Calculated properties

Crystal & System & Functional & Remark & Al-Se distance (Al with 4 neighbors) [Å] & Al-S distance (Al with 4 neighbors) [Å] & In-S distance (In with 6 neighbors) [Å] & In-Se distance (In with 6 neighbors) [Å] \\
\hline
α-In2Se3-type monolayer of AlInS2Se with S-Al-Se-In-S stacking from the bottom & relaxed from a polar start, tetrahedral metal below and octahedral metal above & r2SCAN+rVV10 & not checked against measurements; another form is lower than the polar one & 2.29 & 2.37 & 2.51 & 2.82 \\